Computed values

Crystal & System & Functional & Remark & Result \\
\hline
amorphous Si3N4 with 4.3 NH2 and 4.3 NH per nm² & reaction C2H3O2* + H2 → AcOH + H* at a full inhibitor layer of acetic acid (bound by AcOH + NH2* → C2H3O2* + NH3; 4.3 per nm²), 1.16 nm² cell & ωB97M-V//r²SCAN+rVV10 & r2SCAN+rVV10 missed its lab check on layers' densities and losses; its edge-sharing tetrahedra may be unusually reactive; one patch of a glass that a learned potential made; the slab has a lower form & surface reaction barrier starting from the adsorbed state 2.23 eV; apparent activation energy relative to the separated reactants 2.11 eV; reaction energy from the separated reactants to the adsorbed products 0.39 eV; overall reaction energy, separated reactants to separated products 1.13 eV; energy of desorption of the volatile product 0.74 eV \\
stepped (000-1) surface of 4H-SiC (bilayer step height), all other surface sites capped by H & reaction H2O(g) → OH* + H* (dissociative adsorption; OH goes to the Si atom and H to the C atom) at an atom of a step's edge and a top atom bonded to it (bare Si and bare C), 2.62 nm² surface cell & ωB97M-V//r²SCAN+rVV10 & r2SCAN+rVV10 missed its lab check on barriers & barrier height referenced to the adsorbed state 0.20 eV; TS energy vs. separated reactants -0.83 eV; Ea,rev 3.13 eV \\
OH-terminated amorphous Al2O3 (7.2 OH nm⁻²) & reaction SiMe3(NMe2) → SiMe3* + NMe2* (SiMe3(NMe2) = (dimethylamino)trimethylsilane), 1.11 nm² supercell & r²SCAN+rVV10 & this method missed its lab check on barriers; one patch of a glass that a learned potential made; the slab has a lower form & surface reaction barrier starting from the adsorbed state 1.39 eV; apparent activation energy relative to the separated reactants 0.20 eV \\
pristine (100) surface of TiN & reaction Mo(C6H6)2 → C12H11Mo* + H* (by C-H scission, on the surface's metal atoms) at a full inhibitor layer of aniline (bound by aniline → C6H6N* + ½ H2; 4.5 per nm²), less one molecule per cell,, 1.78 nm² supercell & r²SCAN+rVV10 & not checked against measurements; other bonds change too & surface reaction barrier starting from the adsorbed state 1.16 eV \\
Si(111) covered by 1 ML H (one per top Si atom) & etch step (*Si)SiF3 + H2O(g) → *SiH + SiF3(OH)(g) (H2O breaking the last Si-Si back bond), 1.15 nm² surface cell & RPBE//r²SCAN+rVV10 & r2SCAN+rVV10 missed its lab check on barriers & E(TS) − E(adsorbed state) 1.64 eV; ETS relative to the separated reactants 1.68 eV; barrier for the reverse step, starting from the adsorbed products 2.49 eV; overall energy barrier, desorption included (largest energy rise from any state to any later state) 1.68 eV \\
amorphous SiO2 surface with a coverage of 4.1 OH/nm² & etch step (*O)SiCl3 + HCl(g) + H2O(g) → *OH + H2O(g) + SiCl4(g) (HCl breaking the last Si-O back bond, with H2O as the proton's relay; once the site has reacted with 2 HCl), central Si with r(Si–O) = 1.61 Å and r(Si–Cl) = 2.01, 2.03, 2.04 Å before reaction, scissile bond 1.61 Å, A_cell = 1.45 nm² & HSE06-D3(BJ)//r²SCAN+rVV10 & r2SCAN+rVV10 missed its lab check on barriers; a proton is already shared or passed in the adsorbed state; one patch of a glass that a learned potential made; one site of one small amorphous model; the surface is metastable, as it has a lower form & E_act (adsorbed reactants → TS) 1.31 eV; overall activation energy (maximum energy rise from any state to any later state, desorption included) 1.38 eV \\
bare (10-10) face of ruthenium & reaction SiMe3(NMe2) → C5H14NSi* + H* (by C-H scission; SiMe3(NMe2) = (dimethylamino)trimethylsilane), 0.92 nm² supercell & RPBE//r²SCAN+rVV10 & r2SCAN+rVV10 missed its lab check on barriers; its electronic state is in doubt; r2SCAN+rVV10's magnetism here may be an artefact & surface reaction barrier starting from the adsorbed state 0.44 eV; apparent activation energy relative to the separated reactants 0.60 eV \\
H-terminated Si(001)-(2×1) except at the reaction site & reaction SnH4(g) → SnH3* + H* (dissociative adsorption) at the two atoms of one dimer (bare Ge and bare Ge), 2.36 nm² surface cell & ωB97M-V//r²SCAN+rVV10 & r2SCAN+rVV10 missed its lab check on barriers & barrier height referenced to the adsorbed state 0.22 eV; TS energy vs. separated reactants -0.32 eV; Ea,rev 1.99 eV \\